First-principles data

Formula, Space group, System, Theory, Remark, Result
ordered In0.8Al0.2Sb, "R-3m, #166", -, r2SCAN meta-GGA, -, calculated energy gap 0.00 eV
C8H7BrO2, "P-1, #2", -, rVV10, without LO-TO splitting, top zone-centre optical mode 3123 cm-1
LiZn2ScO4, I-42m, -, HSE06 hybrid DFT, -, volume per atom 12.1 Å³ per atom
Hf3O18Y4Zr3, "Cm, #8", P = 5 GPa, BEEF-vdW, doubtful, effective mass of electrons 0.99 m0